crystal; space group; theory; result
BaAu₅; R32; r²SCAN; "average atomic basin volume of barium from Bader analysis 23.4 Å³; average atomic basin volume of gold from Bader analysis 23.3 Å³"
BaTa₄O₆; P4/mmm; r²SCAN; "barium 5d density of states at the Fermi energy per eV per barium atom 0.029; tantalum 5d density of states at the Fermi energy per eV per tantalum atom 0.40; oxygen 2p density of states at the Fermi energy per eV per oxygen atom 0.035"
RbHgUCl₆; P-31c; r²SCAN+rVV10 shifted to the HSE06 gap; "n⊥c (λ = 589 nm) 1.11; refractive index for 589 nm light polarised parallel to the c-axis 1.49"
BaSn2O3; C2; r²SCAN; bulk modulus K 40 GPa
Ba₃Sb; Pnma; r²SCAN+rVV10; "average atomic basin volume of barium from Bader analysis 45.5 Å³; average atomic basin volume of antimony from Bader analysis 57.6 Å³"
PdAuGa₄; I4₁/amd; r²SCAN; "Ga 4p orbital occupancy per atom 2.0; EF-referenced center of mass of the occupied Ga 4p partial DOS -3.75 eV"
CuTaS₃; Pnma; r²SCAN; energy separation between the two highest valence bands 0.00 eV
Y₃Pd₅Al; Imma; r²SCAN; ρ × λ (worst axis) 21.6 ×10⁻¹⁶ Ω m²
RbCaBi; P4/nmm; r²SCAN+rVV10; "energy above the convex hull 0.0 meV/atom; cohesive energy 2.75 eV per atom; mass density 4.40 g/cc; energy of formation including the spin-orbit interaction -0.864 eV per atom"
UOs₂Si₂; I4/mmm; r²SCAN; volume 16.7 Å3/atom
AgTeO₄; Pca2₁; r²SCAN; heat of formation -0.71 eV per atom
Cr2GaC; R-3m; r²SCAN; "real part of the dielectric constant at a wavelength of 633 nm 2.2; optical dielectric constant (imaginary part, 633 nm) 25"
Ti₃IrSe₆; R-3; r²SCAN; "Ti 3d orbital occupancy per atom 2.8; EF-referenced center of mass of the occupied Ti 3d partial DOS -2.78 eV; Ir 5d orbital occupancy per atom 7.8; EF-referenced center of mass of the occupied Ir 5d partial DOS -3.38 eV; Se 4p orbital occupancy per atom 4.5; EF-referenced center of mass of the occupied Se 4p partial DOS -4.06 eV"
LuInO₃; Pnma; r²SCAN; "Lu 5d orbital occupancy per atom 1.2; barycentre of the filled part of the Lu 5d band referenced to the valence band edge Ev -2.57 eV; Lu 4f orbital occupancy per atom 14; barycentre of the filled part of the Lu 4f band referenced to the valence band edge Ev -1.97 eV; In 5s orbital occupancy per atom 0.5; barycentre of the filled part of the In 5s band referenced to the valence band edge Ev -4.83 eV"
BaSr₂Sb₂; P-3m1; r²SCAN with spin–orbit coupling; "valence-band spin splitting Δv 0.00 meV; spin-splitting parameter α of the valence band 0.00 eV Å; spin splitting of the conduction band 0.00 meV; coefficient α of the linear-in-k spin splitting in the conduction band 0.00 eV Å"
Ba3La2UN6; C2/m; r²SCAN; "energy above the convex hull 0.0 meV/atom; cohesive energy 5.27 eV per atom; mass density 7.28 g/cc; energy of formation including the spin-orbit interaction -1.278 eV per atom"